DFT results

Calculations on MgZn2S3 (magnesium zinc sulfide) in Cmc21 (temperature: 300) with HSE06 hybrid DFT yield a lattice thermal conductivity along c at 300 K by the Boltzmann equation in HSE06 of 16.72 W/(m K).

With HSE06 hybrid DFT, we obtain for In5As3S3 in Pmm2 (temperature: 300) a lattice thermal conductivity along c at 300 K by the Boltzmann equation in HSE06 of 5.78 W/(m K).